DFT results

compound & space group & case & method & ⟨ε$_{⊥}$⟩ [%] \\
\hline
MgZnO2 & P4/mmm & +3% uniaxial strain along [110] & r2SCAN meta-GGA & -0.850 \\
NiAs-type titanium monosulfide & - & [1$\bar{1}$00] axis strained uniaxially by -1.2% & r2SCAN meta-GGA & 0.367 \\
tetragonal Mg$_{2}$ZnO$_{3}$ & I4/mmm & [001] axis strained uniaxially by +1.6% & r2SCAN meta-GGA & -0.434 \\
δ-Sb$_{2}$Te & - & [1$\bar{1}$00] axis strained uniaxially by -0.8% & r2SCAN+D3(BJ) & 0.294 \\